Computed values

We ran r2SCAN+rVV10 on Sc2O2BrCl (space group Pmm2) and found that its E_above_hull is 11 meV/atom, its cohesive energy per atom is 6.02 eV atom⁻¹ and its density ρ is 3.41 g/cm3.